{"compound": "gas-phase ion-pair formation e⁻ + Ru(acac) → Ru⁺ + acac⁻ + e⁻", "system": "acac: acetylacetonato", "method": "CCSD(T)//ωB97X-D3(BJ)", "remark": "not checked against measurements; a ground state's spin is unsure; an atom's spin-orbit lowering may be too small", "thermochemical reaction threshold ΔE(0 K) [eV]": 7.78}
{"compound": "perovskite compound CaSnO₃", "system": "space group 62 (Pnma), zero applied stress, pseudo-cubic basis with c ≥ b ≥ a", "method": "PBEsol on r2SCAN+rVV10 geometries", "remark": "not checked against measurements", "average a-axis dynamical effective charge of oxygen [e]": -2.19, "site-averaged b-axis Born effective charge of oxygen [e]": -2.23, "mean cc component of the Born effective charge tensor of O [e]": -2.23}
{"compound": "monoclinic Ga₂O₃", "system": "Ga vacancy neighboring a Ge-for-Ga substitution, charge 0, spin 1, on the Ga site with 4 O at a mean 1.84 Å and the Ga site with 4 O at a mean 1.84 Å, about C2h symmetry, nucleus: O with 4 Ga at 1.88 to 2.10 Å, 2.74 Å from the atom with the most spin, mean of 4 alike", "method": "PBEsol on HSE06 geometries", "Fermi contact hyperfine coupling a_iso of ¹⁷O [MHz]": -1.02, "oxygen-17 anisotropic hyperfine constant b, defined by A∥ = a + 2b [MHz]": -3.83, "e²qQ/h for ¹⁷O [MHz]": -2.15, "integrated spin magnetization in the atom's Voronoi volume [electrons]": 0.044}
{"compound": "ferroelectric t-KNbO₃(001) (P4mm) between (001)-oriented platinum plates with no voltage across them", "system": "17 cation planes thick, ending in NbO2, fcc Pt strained to fit the film, abrupt single-domain model", "method": "r2SCAN+rVV10", "remark": "not checked against measurements; sensitive to the k-mesh; carriers spilled into the film in r2SCAN+rVV10, so barriers and fields reflect a pinned band edge, not the interface", "electric displacement field at the center of the film [μC/cm²]": 29.4}
{"compound": "reaction Ti(CH3CH(CH3)O)N* → Ti(CH3CH(CH3)O)* + N* on N/Ti-terminated TiN(100)", "method": "RPBE//rev-vdW-DF2", "remark": "this method puts whole depositions too far uphill", "ΔE_rxn (species adsorbed separately) [eV]": 3.03}
{"compound": "RuO₃ on Ru(10-15)", "method": "rev-vdW-DF2", "remark": "this method missed its lab check on binding energies", "harmonic Gibbs free energy of adsorption at 10 Pa and 200 °C [eV]": -4.94, "harmonic Gibbs free energy of adsorption at 10 Pa and 300 °C [eV]": -4.65, "harmonic Gibbs free energy of adsorption at 10 Pa and 400 °C [eV]": -4.36}
{"compound": "Al", "space_group": "Fm-3m", "system": "randomly distributed N interstitials, defect-to-lattice-site ratio 5.8:100, frozen ions, orientationally averaged", "method": "r2SCAN + Kubo-Greenwood on PBEsol geometries", "remark": "not checked against measurements", "residual resistivity ρ0 [μΩ-cm]": 21.2, "residual electrical resistivity normalized by defect concentration [μΩ cm per % of sites]": 3.7}
{"compound": "SiClI* → SiCl* + I* on the Si-terminated tetragonal WSi₂(112) surface", "method": "harmonic transition-state theory on rev-vdW-DF2", "remark": "this method missed its lab check on barriers; the saddle is mainly another motion than the bond's breaking", "log10(k1/s⁻¹), forward step, T = 200 °C": 11.7, "log10(k1/s⁻¹), forward step, T = 300 °C": 11.8, "log10(k1/s⁻¹), forward step, T = 400 °C": 11.9, "log10(k_rev/s⁻¹) at 300 °C, per site at unit coverages": 9.4}